First-principles data

* monoclinic HfO2 [P21/c], Y on Hf's site next to interstitial Cu: hybrid DFT (HSE06) binding energy of the complex for Y<sub>Hf</sub>′ + Cu<sub>i</sub><sup>•••</sup> -> (Y<sub>Hf</sub>-Cu<sub>i</sub>)<sup>••</sup> (> 0 is attractive) 0.90 eV, binding energy of the complex for Y<sub>Hf</sub>′ + Cu<sub>i</sub><sup>••</sup> -> (Y<sub>Hf</sub>-Cu<sub>i</sub>)<sup>•</sup> (> 0 is attractive) 0.62 eV, binding energy of the complex for Y<sub>Hf</sub>′ + Cu<sub>i</sub><sup>•</sup> -> (Y<sub>Hf</sub>-Cu<sub>i</sub>)<sup>×</sup> (> 0 is attractive) 0.34 eV, binding energy of the complex for Y<sub>Hf</sub>′ + Cu<sub>i</sub>′ -> (Y<sub>Hf</sub>-Cu<sub>i</sub>)′′ (> 0 is attractive) 0.00 eV
* monoclinic ZrO2 [P21/c], Nb on Zr's site next to Y on Zr's site: hybrid DFT (HSE06) (remark: the host may rearrange around Y_Zr(+1)) binding energy of the complex for Fermi level at the host's own trapped hole's level (> 0 is attractive) 0.01 eV
* α-aluminum oxide, Y<sub>Al</sub>–Zr<sub>Al</sub> complex: PBE0 binding energy of the complex for Y<sub>Al</sub><sup>×</sup> + Zr<sub>Al</sub><sup>×</sup> -> (Y<sub>Al</sub>-Zr<sub>Al</sub>)<sup>×</sup> (> 0 is attractive) 0.37 eV
* alpha-gallium(III) nitride, C<sub>N</sub>–In<sub>Ga</sub> complex: hybrid DFT (HSE06) binding energy of the complex for Fermi energy at mid-gap (> 0 is attractive) -0.05 eV, binding energy of the complex for Fermi energy at the conduction band edge (> 0 is attractive) -0.05 eV, binding energy of the complex for neutral defects (> 0 is attractive) 0.18 eV
* α-quartz silicon dioxide [#154], Zr<sub>Si</sub>–F<sub>i</sub> complex: PBE0 (remark: Zr_Si–F_i can rearrange into a lower defect; F_i can rearrange into a lower defect) binding energy of the complex for Zr<sub>Si</sub><sup>×</sup> + F<sub>i</sub><sup>×</sup> -> (Zr<sub>Si</sub>-F<sub>i</sub>)<sup>×</sup> (> 0 is attractive) 0.82 eV, binding energy of the complex for Zr<sub>Si</sub><sup>×</sup> + F<sub>i</sub>′ -> (Zr<sub>Si</sub>-F<sub>i</sub>)′ (> 0 is attractive) 0.93 eV
* bixbyite yttria, Si<sub>Y</sub>–Zr<sub>Y</sub> complex: DFT (r2SCAN) binding energy of the complex for Si<sub>Y</sub><sup>••</sup> + Zr<sub>Y</sub><sup>•</sup> -> (Si<sub>Y</sub>-Zr<sub>Y</sub>)<sup>•••</sup> (> 0 is attractive) -0.25 eV, binding energy of the complex for Si<sub>Y</sub><sup>•</sup> + Zr<sub>Y</sub><sup>•</sup> -> (Si<sub>Y</sub>-Zr<sub>Y</sub>)<sup>••</sup> (> 0 is attractive) -0.07 eV, binding energy of the complex for Si<sub>Y</sub>′ + Zr<sub>Y</sub><sup>•</sup> -> (Si<sub>Y</sub>-Zr<sub>Y</sub>)<sup>×</sup> (> 0 is attractive) 0.57 eV, binding energy of the complex for Si<sub>Y</sub>′ + Zr<sub>Y</sub><sup>×</sup> -> (Si<sub>Y</sub>-Zr<sub>Y</sub>)′ (> 0 is attractive) 0.59 eV, binding energy of the complex for Si<sub>Y</sub>′ + Zr<sub>Y</sub>′ -> (Si<sub>Y</sub>-Zr<sub>Y</sub>)′′ (> 0 is attractive) 0.48 eV
* bixbyite In2O3 [Ia-3], interstitial H next to interstitial H: hybrid DFT (HSE06) binding energy of the complex for Fermi level at the host's own trapped hole's level (> 0 is attractive) -0.29 eV, binding energy of the complex for Fermi energy at mid-gap (> 0 is attractive) -0.29 eV, binding energy of the complex for Fermi energy at the conduction band edge (> 0 is attractive) -0.29 eV, binding energy of the complex for neutral defects (> 0 is attractive) -0.29 eV
* β-Ga2O3 [C2/m], Be on Ga's site next to Li on Ga's site: hybrid DFT (HSE06) (remark: the host may rearrange around Be_Ga–Li_Ga(+2)) binding energy of the complex for Be<sub>Ga</sub><sup>•</sup> + Li<sub>Ga</sub><sup>•</sup> -> (Be<sub>Ga</sub>-Li<sub>Ga</sub>)<sup>••</sup> (> 0 is attractive) 0.58 eV